First-principles data

## monoclinic Bi1 La1 O4 (space group P2_1/c)
SevenNet-l3i5 (machine-learned potential) results
energy of formation: -2.0 eV/atom

## orthorhombic Co5 Fe1 Ga6 (space group Immm)
MACE-MPA-0 (machine-learned potential) results
energy of formation: -0.3 eV/atom

## tetragonal YLF
DFT (r2SCAN) results
remark: doubtful: it includes the strain energy of another functional's geometry
energy of formation: -4.1 eV/atom

## monoclinic Cu2 Hf1 Se3 (space group P2_1/m)
rev-vdW-DF2 results
energy of formation: -0.7 eV/atom